Computed values

According to RPBE//rev-vdW-DF2, the elementary step CHOH* + * → CH* + OH* on Rh(111) (remark: not checked against measurements) has an energy of reaction with all species adsorbed separately of -0.36 eV.

At the rev-vdW-DF2//r²SCAN+rVV10 level, the reaction MoO2Cl2 → MoOCl2* + O* at a full inhibitor layer of butylamine (bound by BuNH2 → C4H10N* + ½ H2; 5.9 per nm²), less one molecule per cell, on bare molybdenum(110) (1.54 nm² cell) (remark: not checked against measurements; other bonds change too) shows an E(adsorbed products) − E(separated reactants) of -3.81 eV.

At the ωB97M-V//r²SCAN+rVV10 level, the reaction Ru(chd)(CO)2* + H2 → Ru(chd)(CO)(H2)* + CO (with the co-reactant's H-H bond parted) on amorphous Si3N4 with 4.3 NH2 and 4.3 NH per nm², carrying the product of Ru(chd)(CO)3 → Ru(chd)(CO)2* + CO (1.16 nm² cell) (remark: not checked against measurements; its edge-sharing tetrahedra may be unusually reactive; one patch of a glass that a learned potential made; the slab has a lower form) shows an E(adsorbed products) − E(separated reactants) of 0.74 eV, a ΔE, separated reactants → separated products of 1.03 eV and an energy cost of desorbing the volatile by-product of 0.29 eV.

At the rev-vdW-DF2//r²SCAN+rVV10 level, the reaction C5H5* + H* → CpH (ligand's removal by adsorbed hydrogen; following CpH → C5H5* + H*) on bare Ru(0001) (1.01 nm² cell) (remark: not checked against measurements) shows a ΔE to the non-interacting products (reaction energy) of 2.90 eV, a surface reaction energy excluding product desorption of 0.60 eV and an energy needed to release the adsorbed product into the gas phase of 2.31 eV.

At the optB88-vdW//r²SCAN+rVV10 level, the reaction MoO2Cl2 → MoO2Cl* + Cl* on hydroxylated m-ZrO2(-111) surface (4.5 bridging OH/nm²) (1.33 nm² cell) (remark: not checked against measurements; other bonds change too) shows an E(adsorbed products) − E(separated reactants) of -2.32 eV.

At the optB88-vdW//rev-vdW-DF2 level, the reaction SiH3Cl* → SiH3* + Cl* on Ni-terminated δ-Ni2Si(100) (axes b < a < c) (remark: not checked against measurements) shows an energy of reaction with all species adsorbed separately of -0.46 eV.

At the RPBE//rev-vdW-DF2 level, the reaction COOH* → CO* + OH* on Al/Ni-terminated NiAl(110) (remark: not checked against measurements) shows an energy of reaction with all species adsorbed separately of -0.62 eV.

According to optB88-vdW//r²SCAN+rVV10, the reaction O-H* + HfCp(NMe2)3 → O-Hf(C5H5)(NMe2)2* + HNMe2 (HfCp(NMe2)3 = (cyclopentadienyl)tris(dimethylamido)hafnium) at a full inhibitor layer of iodoethane (bound by EtI → C2H5* + I*; 1.7 per nm²) on amorphous HfO2 surface with an OH density of 6.7 nm⁻² (1.19 nm² cell) (remark: not checked against measurements; one patch of a glass that a learned potential made) has a ΔE, separated reactants → separated products of -1.13 eV.